Calculated properties

Within r2SCAN + SOC, BaTaSe3 (P63/mmc) (remark: The undoped crystal's own electrons and holes change the coefficient by 10 μV/K or more up to 10²¹ per cm³ at 300 K, up to 10²¹ at 600 K and up to 10²¹ at 900 K, and the second set's often at heavier doping and lower temperature too. Those values, of which some even have their sign reversed, hang on the overlap, and on giving electrons and holes the same relaxation time. r2SCAN can close a real gap) is found to have a undoped Seebeck coefficient (300 K) of 3 μV/K, a undoped Seebeck coefficient (600 K) of 4 μV/K and a undoped Seebeck coefficient (900 K) of 3 μV/K.

Within r²SCAN, TaRu3 (I4/mmm) is found to have a phonon-limited resistivity at 300 K of 22.0 μΩ cm.